formula; symmetry; method; calculated band gap [eV]
half-Heusler ScPtSb; F-43m; HSEsol; 0.98